DFT results

Within PBE+D3, BiSb3Se4Te2 (Pm) (-1.5% (001) biaxial strain) is found to have a calculated band gap Eg of 0.39 eV.
ordered Mg0.5Zn0.5O (Pmmn) was studied in LDA, where its ΔHf equals -2.20 eV/atom.